Computed values

We ran r²SCAN+rVV10 on the reaction O-Sn(OMe)3* + H2O → O-Sn(OH)(OMe)2* + MeOH (co-reactant's ligand exchange; following O-H* + Sn(OMe)4 → O-Sn(OMe)3* + MeOH; the grafted Sn is bonded to one O and one OH of the surface) on (101)-oriented alpha-cristobalite SiO2 with a silanol number of 4.9 OH/nm2 (all single silanols) (periodic cell with a 1.63 nm² cross section) and found that its position of the slab's highest filled level on the vacuum scale following the reaction and release of any volatile product is -7.21 eV, its lowest unoccupied eigenvalue of the final-state slab (E_vac = 0, any gas-phase product removed) is -2.78 eV and its net change over the step in the simulation cell's out-of-plane dipole (positive outwards, initial surface to final surface, any gas-phase product removed) is -0.03 e Å. When the etch step (*Si)2(*SiH)Si(OCH3) + HCl(g) → (*Si)2SiCl(OCH3) + *SiH2 (HCl breaking the Si-Si dimer bond) on Si(100)-(2×1), with one H on each dimer atom (1.18 nm² cell) is calculated with r²SCAN+rVV10 (remark: its k-points omit Γ, so the gap may be too wide), the E_HOMO − E_vac of the slab before reaction is -5.19 eV and the slab LUMO energy vs. vacuum before the reaction step is -3.55 eV.